Computed values

DFT (PBEsol) predicts that Gd2CF2 [P-3m1, no. 164] has a formation energy per atom of -2.40 eV atom⁻¹.